{"formula": "SSc4Te5", "sg": "C2/m", "xc": "MACE-MPA-0 (machine-learned potential)", "lowest optical phonon frequency at Γ (imaginary shown as negative) [cm^-1]": 52.38}
{"formula": "Rb2TeO4 (rubidium tellurate)", "sg": "I4/mmm", "xc": "r2SCAN", "lowest optical phonon frequency at Γ (imaginary shown as negative) [cm^-1]": 99.19}
{"formula": "Pt5SiZn", "sg": "P4/mmm", "xc": "SG4", "lowest optical phonon frequency at Γ (imaginary shown as negative) [cm^-1]": 63.66}
{"formula": "Hf3S5Se", "sg": "Cm", "xc": "PET-MAD-S 1.6+D3(BJ) (machine-learned potential)", "lowest optical phonon frequency at Γ (imaginary shown as negative) [cm^-1]": 52.84}